Calculated properties

Q: What does DFT (r2SCAN) give for the dysprosium copper sulfide DyCuS₂ (Pnma)?
A: The highest longitudinal-optic (LO) polar mode frequency is 369 cm^-1.

Task: estimate the r2SCAN+rVV10 result for Ba₂GeSe₂S₂ (P2₁/m) (at a temperature of 300 K).
Answer: cubic anharmonic force as a percentage of the harmonic force at classical thermal displacements 19, percent of heat-carrying phonon scattering due to four-phonon processes 10 and off-diagonal contribution to lattice thermal conductivity in percent 8

Q: What does DFT (r2SCAN) give for intermetallic TbRhSn (P6̄2m)?
A: The ω_p (E ∥ a) is 2.7 eV and the c-axis plasma frequency is 4.3 eV.

Task: estimate the DFT (r2SCAN) result for inverse perovskite Sc₃AlN.
Answer: superconducting Tc (mu* = 0.10) 0.00 K and superconducting Tc (mu* = 0.16) 0.00 K